Computed values

crystal; space group; theory; remark; highest phonon wavenumber at q = 0 (without LO–TO splitting) [cm⁻¹]
Rb2CN2; C2/m; r²SCAN; without LO-TO splitting; 2000
Cu2InAlTe4; I-42m; r2SCAN+rVV10; without LO-TO splitting; 332